{"formula": "gaseous Se(NMe2)", "case": "name: (dimethylamido)selenium", "xc": "ωB97M-V without VV10//ωB97X-D3(BJ)", "permanent dipole moment (PDM) [D]": 2.55}
{"formula": "gaseous Si(NEtMe)(OMe)3", "xc": "PBE0-D3(BJ)", "dipole moment of the molecule, μ [D]": 0.83, "highest occupied molecular orbital (HOMO) energy [eV]": -6.37, "computed HOMO-LUMO separation [eV]": 6.19, "ZPVE [kJ mol⁻¹]": 631.4, "S°_298 [J/(mol K)]": 537, "wavenumber of the strongest IR-active mode in the harmonic approximation [cm⁻¹]": 1144}
{"formula": "gaseous AlH3(OMe2)", "case": "name: (dimethyl ether)trihydridoaluminium", "xc": "ωB97M-V without VV10//ωB97X-D3(BJ)", "permanent dipole moment (PDM) [D]": 5.09}
{"formula": "gaseous SiMe2(NHtBu)", "case": "name: (tert-butylamido)dimethylsilicon", "xc": "ωB97M-V without VV10//ωB97X-D3(BJ)", "permanent dipole moment (PDM) [D]": 0.97}